Calculated properties

tetragonal PtTi2ScN in I4/mcm by DFT-PBEsol → heat of formation -1.4 eV atom⁻¹
(001)-oriented tetragonal Pt8Ta surface in I4/mmm, 7.8 Å slab by SG4 → E_vac − EF 5.2 eV
tetragonal InAgAu2 in I-4m2 by PET-OMAD-S (machine-learned potential) → c44 20.87 GPa, polycrystalline Poisson's ratio ν (Hill average) 0.413, isotropic aggregate VP 3.135 km/s, aggregate shear-wave velocity VS 1.206 km/s, Debye temperature (elastic) 155.8 K
orthorhombic Nb8Ge in Fmmm by r²SCAN+rVV10 → DOS near EF (about ±0.2 eV) 0.885 states/eV per atom
monoclinic HgAg2SiSTe3 in Cm by DFT-PBEsol → hole eff. mass (directional harmonic avg.) 0.144 mₑ
(100)-oriented tetragonal IrUSi3 surface in I4mm, 6.2 Å slab by DFT (LDA) → E_vac − EF 4.4 eV
triclinic PtBaS6 in P-1, neutral S vacancy defect (Vac_S) (next to 1 S), 24-atom cell, chemical potentials of the pure elements by DFT-r2SCAN → ΔEf 0.3 eV
Ag2PO4 in Fddd, (001) surface, 14.8 Å film by SOGGA → DOS near EF (about ±0.2 eV) 0.485 states/eV per atom
monoclinic In2GeSiO7 in Cm, neutral Si-on-Ge antisite defect (Si_Ge), 44-atom cell, chemical potentials of the pure elements by DFT-PBEsol → ΔEf -3.5 eV
rhombohedral Al2V5C3 in R-3m, neutral C vacancy defect (Va_C) (site 2 of 2), simulation box of 40 atoms by DFT-HSE06 → DOS near EF (about ±0.4 eV) 0.380 states/eV per atom
monoclinic Al2Ru7CoTi6 in C2 by r²SCAN+rVV10 (remark: doubtful: it includes the strain energy of another functional's geometry) → heat of formation -0.8 eV atom⁻¹
monoclinic La4B2O3N2 in Cm by DFT-PBEsol → ρ 6.947 g/cm^3, mean distance to the closest neighbouring atom 1.932 angstrom, length of lattice vector a 12.29 angstrom, lattice parameter b 3.655 angstrom, c lattice constant 9.070 angstrom, ∠(a, c) of the conventional cell 129.9 deg